Within r2SCAN, hexagonal IrAl3 (space group P6_3/mmc, #194) (wavelength: 633, thickness: 10) is found to have a lowest principal plasma energy of 3.33 eV, an intermediate-to-maximum principal plasma frequency ratio of 0.93, a reflectance at 633 nm of 38 %, a plasmonic quality factor −ε1/ε2 at 633 nm of 0.00, a CIELAB lightness of 68 and a CIELAB a* of 0.00. Within Ziman's formula (on r2SCAN's electron-phonon coupling, with PBEsol's spin-orbit correction), rhombohedral Hf3Al4C6 (space group R-3m, #166) is found to have a phonon-limited TCR at 300 K (r2SCAN, including any SOC correction) of 0.488 % per K. monoclinic Cd3Se2S(010) surface (space group Cc, #9) was studied in r2SCAN+rVV10, where its E_surf equals 0.52 J/m2. Within HSE06, orthorhombic lithium metasilicate (Li2SiO3) (space group Cmc2_1, #36) (temperature: 300) is found to have a κL along c at 300 K (HSE06, phonon BTE) of 14.11 W/m-K. Within HSE06, triclinic Ba2Nb2O7 (space group P-1, #2) is found to have a calculated Eg^dir of 6.07 eV. Y3Zn4Si4 (space group Immm) was studied in r2SCAN, where its ρ equals 5.37 g/cc, its signed distance to the hull of all other phases (positive above) equals 101 meV atom⁻¹, its energy of cohesion equals 3.87 eV/atom and its N(EF) equals 0.45 per eV per atom. monoclinic SnGe2As3 (space group C2/m, #12) was studied in r2SCAN+rVV10, where its G equals 22 GPa and its E-modulus equals 54 GPa. Li2In5 (space group P4/mbm) was studied in r2SCAN, where its r2SCAN plasma frequency equals 6.82 eV, its electrical resistivity of a square nanowire 8 nm wide at 300 K (r2SCAN) equals 24.2 micro-ohm cm, its electron-phonon resistivity at 77 K in the Ziman approximation equals 4.43 micro-ohm cm, its τ_Drude (300 K, r2SCAN) equals 5.2 fs, its r2SCAN phonon-limited TCR at 300 K equals 0.344 % per K and its maximum-to-minimum directional resistivity ratio from the r²SCAN functional equals 1.26.